formula, system, functional, remark, segregation energy from a substitutional site in bulk RuAl (negative if bound) [eV]
"RuAl (CsCl prototype), Σ3 (112)[1-10] symmetric tilt grain boundary, W on Ru site", "on a Ru site at a distance of 1.3 Å from the grain boundary plane, 1 solute atom per 0.87 nm² of boundary", DFT-r2SCAN, not checked against measurements; the host has moments that may be an artifact, -0.70